Calculated properties

According to DFT (r2SCAN), trigonal YLuAl2O6 (P-3m1, #164) (under uniaxial strain of +1.2% in the [0001] direction) has an atomic volume of 11.6 Å³/atom. At the r2SCAN+SOC level, tetragonal ThP2 (P4/nmm, #129) shows an atomic volume of 22.1 Å³/atom. At the PET-MAD-S 1.6 (machine-learned potential) level, Ag2TaNbO6 (R-3) shows an atomic volume of 12.0 Å³/atom. According to MACE-MPA-0 (machine-learned potential), BaSrPdO3 (Imm2) (at 3 GPa) has an atomic volume of 16.4 Å³/atom.